{"formula": "LiRhSe2", "sg": "P-3m1", "xc": "rVV10", "median optical excitation energy [eV]": 1.667}
{"formula": "alpha-quartz germanium dioxide", "case": "Cd_Ge center, 1 of 9 replaced", "experiment": "undoped GeO2 (hexagonal, quartz type, P3121): band gap 6.6 eV", "xc": "HSE06", "calculated largest energy gap near the Fermi level [eV]": 2.422, "calculated energy gap between occupied and unoccupied states [eV]": 1.120, "total magnetization of the cell [μ_B]": 2, "largest atomic spin magnetic moment [μ_B]": 0.727}
{"formula": "Al2Ni2Co", "sg": "#139", "xc": "EAM (force field)", "remark": "doubtful: it relaxed to a cell whose proportions differ from the given one's by over 8%", "Hill-averaged shear modulus GH [GPa]": 89.05, "Young's modulus (Voigt–Reuss–Hill average) [GPa]": 236.5, "elastic stiffness coefficient c11 [GPa]": 269.8, "elastic stiffness coefficient c12 [GPa]": 217.8, "elastic stiffness coefficient c13 [GPa]": 179.4, "elastic stiffness coefficient c33 [GPa]": 377.8}
{"formula": "Ir2Ru2La2AsP3", "sg": "#5", "xc": "r²SCAN", "E_form [eV per atom]": -1.06}
{"formula": "BiTl2ScSe4", "sg": "#10", "case": "Tl_Bi^{0} center, 32-atom supercell", "xc": "HSE06", "calculated energy gap between occupied and unoccupied states [eV]": 0.217}
{"formula": "NiRhMo2 (100)", "sg": "#139", "case": "7.5 Å slab", "xc": "PBEsol", "average DOS within approximately ±0.2 eV of the Fermi level [states/eV per atom]": 0.966}
{"formula": "CuAu2Pd5", "sg": "#139", "case": "Pt_Au center, with 25% platinum", "xc": "rev-vdW-DF2", "remark": "doubtful: the k-mesh, or the interpolation on it, may be too coarse", "average DOS within approximately ±0.4 eV of the Fermi level [states/eV per atom]": 1.115}
{"formula": "SnZrSe4", "sg": "#44", "xc": "LDA", "E_form [eV per atom]": -0.84}